Computed values

## tetragonal tungsten disilicide (I4/mmm), unsupported nanowire of diameter 1.28 nm with its axis along [001], made, 75 atoms per unit cell, composition W25Si50
RPBE on rescaled r2SCAN geometries results
density of states at the Fermi level: 0.483 states/(eV atom)

## RuAl (Pm-3m), randomly placed Al vacancies, 2.8 per 100 lattice sites, or 6% of the Al sites
DFT-PBEsol results
remark: run without spin, though such a defect may be magnetic
density of states at the Fermi level: 0.84 states/(eV atom)

## orthorhombic titanium disilicide (Fddd), unsupported 1.49-nm-thick nanosheet with (001) faces, made, a < b < c, 7 atomic layers thick
PBEsol on rescaled r2SCAN geometries results
density of states at the Fermi level: 0.409 states/(eV atom)

## cubic iridium (Fm-3m), carbon atoms inserted at random interstitial positions, 2.9 defects per 100 lattice sites
LDA on PBEsol geometries results
density of states at the Fermi level: 0.90 states/(eV atom)